Calculated properties

formula, system, method, remark, activation barrier (from the adsorbed state) [eV], transition-state energy (relative to the separated reactants) [eV], reverse barrier (from the adsorbed products) [eV]
bare α-quartz SiO2(0001) closed by siloxane bridges, "etch step (*O)3SiF + HF(g) + H2O(g) → (*O)2SiF2 + *OH + H2O(g) (HF breaking the Si-O back bond, with H2O as the proton's relay; once the site has reacted with 1 HF), lateral cell size: 1.44 nm²", rev-vdW-DF2//r2SCAN+rVV10, r2SCAN+rVV10 missed its lab check on barriers, 0.60, -0.22, 0.08